Computed values

| Compound | Space group | System | Method | Elastic shear modulus [GPa] | Modulus of elasticity [GPa] |
|---|---|---|---|---|---|
| Mn₂Co₃Si | Cmmm | - | DFT-r2SCAN | 124 | 310 |
| LiCaLaH₆ | P3 | - | DFT-r2SCAN | 30 | 69 |
| GdGaSn₂ | P4/mmm | - | DFT-r2SCAN | 33 | 86 |
| Fe₂Co₃Ga | P3̄m1 | - | DFT-r2SCAN | 112 | 286 |
| Mo₃CoB₃ | Cmcm | - | DFT-r2SCAN | 208 | 516 |
| ZrTi₂ | P6/mmm | - | DFT-r2SCAN | 50 | 128 |
| AgAl₅S₈ | F4̄3m | - | DFT-r2SCAN | 36 | 96.6 |
| YP₅ | P2₁/m | - | r2SCAN+rVV10 | 47.1 | 116 |
| TlTaS₃ | Pnma | - | r2SCAN+rVV10 | 20 | 52 |
| SmNpO₄ | Fddd | - | DFT-r2SCAN | 72 | 187 |
| ScAuGe | P6₃mc | - | DFT-r2SCAN | 51 | 132 |
| Ca₆Au₅ | Immm | - | DFT-r2SCAN | 18 | 48 |
| Li₄Sr₃Ge₂N₆ | C2/m | - | DFT-r2SCAN | 59 | 146 |
| 6H hexagonal perovskite Ba₃Cr₂MoO₉ | - | - | r2SCAN+U | 85 | 213 |
| KCo₂Se₂ | I4/mmm | without spin polarization | DFT-r2SCAN | 33.5 | 84 |
| K2SrCdSb2 | Pmc21 | - | DFT-r2SCAN | 15 | 38 |
| V₄Mn₃Os | Pmmm | without spin polarization | DFT-r2SCAN | 143 | 366 |
| CaB₂C₆ | Fmm2 | - | DFT-r2SCAN | 89 | 220 |
| V₂Cr₂C₃ | C2/m | - | DFT-r2SCAN | 137 | 334 |
| Bi2CoMnO6 | C2/c | - | r2SCAN+U | 64 | 165 |
| Rb₂As₃ | Fmmm | - | DFT-r2SCAN | 7 | 19 |
| ScIn | P4/mmm | - | DFT-r2SCAN | 40 | 100 |
| Ti₂MnRh | Fm3̄m | - | DFT-r2SCAN | 96 | 249 |
| HfNiSi | Pnma | - | DFT-r2SCAN | 115 | 285 |
| (C₆H₁₆O₂N₂)(HI₂O₆)(IO₃) | P2₁ | - | r2SCAN+rVV10 | 12 | 31 |
| MgGaAlSe4 | I-4 | - | r2SCAN+rVV10 | 22 | 55 |
| Fe3GaAl2 | Pmmm | - | DFT-r2SCAN | 83 | 208 |
| ErSi | Cmcm | - | DFT-r2SCAN | 72 | 175 |
| Li2InAlTe4 | I-4 | - | r2SCAN+rVV10 | 13 | 34 |
| Ca₆N₃HBr₂ | P3̄m1 | - | DFT-r2SCAN | 40 | 98 |
| WC-type ZrSe | - | - | r2SCAN+rVV10 | 80 | 199 |
| β-AgVO₃ | Cm | - | DFT-r2SCAN | 18 | 50 |